Simulation summary

ωB97M-V//r²SCAN+rVV10 predicts that the reaction O-H* + SiMe3(NMe2) → O-SiMe3* + HNMe2 (first ligand exchange) on GaAs(110) surface with every top-layer Ga capped by one OH and every top-layer As capped by one H (1.35 nm² cell) (remark: r2SCAN+rVV10 missed its lab check on barriers) has an Ea from the adsorbed state of 0.82 eV, an ETS relative to separated reactants of 0.09 eV, a reverse activation barrier measured from the adsorbed final state of 1.57 eV and an overall energy barrier including desorption (largest rise from any state to a later one) of 0.82 eV.

RPBE//r²SCAN+rVV10 gives the etch step *ReF3 + *F → ReF4(g) (the Re is an adatom, and takes F from the terrace) on Re(0001) with 8.6 F/nm² on the terrace (1.05 nm² cell) (remark: not checked against measurements) an energy barrier of 0.39 eV and a reverse reaction barrier with the products still adsorbed of 0.77 eV.

r²SCAN+rVV10 gives the reaction [C2H3O2]* + MoO2Cl2 → Cl* + [C2H3O2]MoO2Cl* at a full inhibitor layer of acetic acid (bound by AcOH → C2H3O2* + ½ H2; 7.4 per nm²) on bare W(110) (1.48 nm² cell) (remark: not checked against measurements; an unconfirmed saddle; the adsorbed precursor is ionized, so this holds only at about one per cell) an activation barrier relative to the adsorbed state of 1.99 eV.

RPBE//r²SCAN+rVV10 predicts that the reaction Si3H8(g) → Si3H7* + H* (dissociative adsorption) at two bonded surface atoms (bare Si and bare Si) on otherwise H-covered Si(110) (1.25 nm² cell) (remark: r2SCAN+rVV10 missed its lab check on barriers) has an activation energy Ea measured from the adsorbed state of 0.36 eV, a TS energy relative to isolated reactants of 0.60 eV, an activation barrier for the reverse reaction of 2.07 eV and an overall barrier height, max(Ej − Ei) over all states i and later states j of 0.60 eV.

rev-vdW-DF2//r²SCAN+rVV10 predicts that the reaction N-MoCl4* + NH3 + NH3 → N-MoCl3(NH2)* + NH3·HCl (co-reactant's ligand exchange; following N-H* + MoCl5 → N-MoCl4* + HCl; the grafted Mo is bonded to one N of the surface; one surface proton has also moved) on β-Si3N4(0001) bearing 6.0 NH2 groups and 6.0 NH groups per nm² (1.50 nm² cell) (remark: r2SCAN+rVV10 missed its lab check on barriers; the saddle may be that of another motion) has an Ea from the adsorbed state of 0.95 eV, an ETS relative to separated reactants of -0.25 eV and a backward barrier from an intermediate of 0.53 eV.

r²SCAN+rVV10 gives the reaction Cl* + H* → HCl(g) (recombinative desorption) at two bonded surface atoms (Ge-Cl and Ge-H) on H-covered Ge(110) surface, apart from the reacting sites (1.36 nm² cell) (remark: this method missed its lab check on barriers) an activation energy Ea of 2.00 eV, a reverse activation barrier measured from the adsorbed final state of 0.14 eV and an overall energy barrier including desorption (largest rise from any state to a later one) of 2.13 eV.

ωB97M-V//r²SCAN+rVV10 predicts that the ligand transfer F* + GeCl4 → Cl* + GeFCl3, which hands Cl to a top Zr atom (originally bonded to 6 F) on beta-ZrF4 (100) (1.54 nm² cell) (remark: r2SCAN+rVV10 missed its lab check on barriers) has an Ea from the adsorbed state of 0.75 eV, a transition state energy with respect to the separated reactants of 0.15 eV, a reverse reaction barrier with the products still adsorbed of 0.49 eV and an overall barrier including desorption (largest rise from any state to a later one) of 0.97 eV.

rev-vdW-DF2//r²SCAN+rVV10 predicts that the reaction H* + H* → H2(g) (recombinative desorption) at the two atoms of one dimer (Si-H and C-H) on Si(001) 2×1 surface without co-adsorbates (2.36 nm² cell) (remark: r2SCAN+rVV10 missed its lab check on barriers) has an activation energy Ea of 2.66 eV and a reverse activation barrier measured from the adsorbed final state of 0.74 eV.

rev-vdW-DF2//r²SCAN+rVV10 predicts that the reaction C5H15N2OSi* + H* → C5H16N2OSi at a full inhibitor layer of tris(dimethylamino)(methyl)silane (bound by SiMe(NMe2)3 + H* → SiC5H15N2* + C2H7N; 1.8 per nm²) on amorphous Al2O3 surface bearing 7.2 OH groups per nm² (1.11 nm² cell) (remark: r2SCAN+rVV10 missed its lab check on layers' densities and losses; one patch of a glass that a learned potential made; the slab has a lower form) has a reaction barrier of 0.67 eV, a reaction energy excluding product desorption of 0.57 eV, a reaction energy after desorption of the gaseous product of 1.65 eV and a desorption energy E_des of the gas-phase product of 1.08 eV.

HSE06-D3(BJ)//r²SCAN+rVV10 gives the reaction H* + H* → H2(g) (recombinative desorption) at neighbouring atoms of two dimers in one row (Ge-H and Ge-H) on H-passivated Ge(001) (2×1) in which the first atom's dimer partner is one P atom (no H on P, 2.56 nm² cell) (remark: r2SCAN+rVV10 missed its lab check on barriers) an activation energy Ea of 1.72 eV and a reverse activation barrier measured from the adsorbed final state of 0.29 eV.

optB88-vdW//r²SCAN+rVV10 predicts that the reaction O-H* + Hf(MeCp)2Me(OMe) → O-Hf(MeCp)2(OMe)* + CH4 (Hf(MeCp)2Me(OMe) = methoxo(methyl)bis(methylcyclopentadienyl)hafnium) on amorphous TiO2 with 4.1 OH per nm² (1.46 nm² cell) (remark: r2SCAN+rVV10 missed its lab check on barriers; one patch of a glass that a learned potential made) has an activation barrier relative to the adsorbed state of 0.45 eV and an ETS relative to the separated reactants of -1.24 eV.

RPBE//r²SCAN+rVV10 gives the etch step *RuO + *F → RuOF(g) (the Ru is an adatom, and takes F from the terrace) on Ru(0001) with 8.9 F/nm² on the terrace (1.01 nm² cell) (remark: not checked against measurements; a structure isn't fully relaxed; its electronic state is in doubt) a forward activation energy, relative to the initial state (IS) of 0.00 eV and a reverse reaction barrier with the products still adsorbed of 1.33 eV.

ωB97M-V//r²SCAN+rVV10 predicts that the reaction HfCl4 → HfCl3* + Cl* on hydroxyl-covered (-111) face of monoclinic-phase HfO2 with 2.3 singly coordinated and 2.3 bridging OH species per nm² (1.31 nm² cell) (remark: r2SCAN+rVV10 missed its lab check on barriers; a higher saddle may lie on the way; other bonds change too) has an activation barrier relative to the adsorbed state of 0.32 eV and an ETS relative to the separated reactants of -2.87 eV.

HSE06-D3(BJ)//r²SCAN+rVV10 with a ωB97M-V cluster correction predicts that the etch step (*Ge)SiF3 + HF(g) → *GeH + SiF4(g) (HF breaking the last Si-Ge back bond; once the site has reacted with 2 F2) on Si0.5Ge0.5(100)-(2×1), with one F on each dimer atom (at a site where one Si atom starts bonded to F at 1.56, F at 1.59, F at 1.59, Ge at 2.36 Å, 1.22 nm² cell) (remark: r2SCAN+rVV10 missed its lab check on barriers; a higher saddle may lie on the way; one random arrangement of the alloy; other bonds change too; the saddle covers only a later part of the step) has a forward activation energy, relative to the initial state (IS) of 1.28 eV and a transition state energy with respect to the separated reactants of 0.45 eV.

RPBE//r²SCAN+rVV10 predicts that the etch step (*O)3SiCl + HF(g) + H2O(g) → (*O)3SiF + HCl(g) + H2O(g) (HF replacing Cl, with H2O as the proton's relay) on α-cristobalite SiO2(101) surface with 4.9 single silanols/nm² (1.63 nm² cell) (remark: r2SCAN+rVV10 missed its lab check on barriers) has an Ea (from the adsorbed state) of 1.49 eV, a TS energy relative to isolated reactants of 0.74 eV and an overall energy barrier (largest increase from any state to a subsequent one, including desorption) of 1.49 eV.

r²SCAN+rVV10 predicts that the reaction TiCl3* → TiCl2* + Cl* (further dissociation; following TiCl4 → TiCl3* + Cl*; the grafted Ti is bonded to three Mo of the surface) on clean Mo(110) (1.12 nm² cell) (remark: not checked against measurements) has an activation energy Ea of 0.03 eV and an activation energy of the reverse reaction of 0.07 eV.

rev-vdW-DF2//r²SCAN+rVV10 gives the reaction Hf(NMe2)4 → Hf(NMe2)3* + NMe2* (Hf(NMe2)4 = tetrakis(dimethylamido)hafnium) on amorphous InGaZnO4 surface bearing 6.9 OH groups per nm² (1.16 nm² cell) (remark: r2SCAN+rVV10 missed its lab check on barriers; a lower, reacted state exists; crowded by its periodic images; one patch of a glass that a learned potential made; the saddle may be that of another motion; the slab has a lower form) an activation barrier relative to the adsorbed state of 0.88 eV.

r²SCAN+rVV10 gives the ligand transfer O* + CF4 → O-CF3* + F*, which hands F to a top Zn atom (originally bonded to 3 O) on bare wz-ZnO(10-10) (1.34 nm² cell) (remark: not checked against measurements) an Ea from the adsorbed state of 2.16 eV, a transition state energy with respect to the separated reactants of 1.82 eV, an activation energy of the reverse reaction of 3.51 eV and a highest overall barrier between any state and a later state on the energy profile of 2.16 eV.

ωB97M-V//r²SCAN+rVV10 predicts that the ligand transfer F* + Sn(acac)2 → acac* + SnF(acac), which hands acac to the added Al atom (originally bonded to 5 F) on α-AlF3(01-12) + 1 AlF3 (1.92 nm² cell) (remark: r2SCAN+rVV10 missed its lab check on barriers; a barrierless path may exist; a lower path may exist) has an Ea from the adsorbed state of 0.10 eV, a transition state energy with respect to the separated reactants of -0.58 eV and a reverse reaction barrier with the products still adsorbed of 1.57 eV.

HSE06-D3(BJ)//r²SCAN+rVV10 predicts that the reaction SiCl2(g) + H* → SiHCl2* (insertion in a surface bond) at a surface Sn atom next to Ge on H-terminated Ge(001)-(2×1) (2.56 nm² cell) (remark: not checked against measurements) has an Ea from the adsorbed state of 0.51 eV, an ETS relative to separated reactants of -0.44 eV and an activation energy of the reverse reaction of 1.90 eV.

r²SCAN+rVV10 gives the etch step *AuCl + *Cl → AuCl2(g) (the Au is an adatom, and takes Cl from the terrace) on Au(111) with 5.2 Cl/nm² on the terrace (1.16 nm² cell) (remark: not checked against measurements) an energy barrier of 0.19 eV and a reverse reaction barrier with the products still adsorbed of 1.01 eV.

RPBE//r²SCAN+rVV10 gives the reaction Si2Cl6 → SiCl3* + SiCl3* (dissociative adsorption; SiCl3 = trichlorosilyl) on unpassivated TiN(100) surface (1.16 nm² cell) (remark: r2SCAN+rVV10 missed its lab check on barriers) an Ea from the adsorbed state of 0.43 eV, an ETS relative to separated reactants of -0.02 eV and an activation energy of the reverse reaction of 0.42 eV.

rev-vdW-DF2//r²SCAN+rVV10 predicts that the reaction Ga(C2H5)3(g) → Ga(C2H5)2* + C2H5* (dissociative adsorption; Ga(C2H5)2 goes to the P atom and C2H5 to the In atom) at two top atoms that surface each other across a trough (bare In and bare P) on clean (110)-oriented InP surface (1.47 nm² cell) (remark: r2SCAN+rVV10 missed its lab check on barriers) has an Ea from the adsorbed state of 0.18 eV, an ETS relative to separated reactants of -1.12 eV and an activation energy of the reverse reaction of 0.06 eV.

RPBE//r²SCAN+rVV10 predicts that the reaction Mo(CO)6 → Mo(CO)5* + CO* (dissociative adsorption) on bare Al(111) (1.10 nm² cell) (remark: r2SCAN+rVV10 missed its lab check on barriers) has an Ea from the adsorbed state of 1.35 eV, an ETS relative to separated reactants of 1.54 eV, an activation energy of the reverse reaction of 0.80 eV and an energetic span δE, max(Ej − Ei) with state j after state i of 1.54 eV.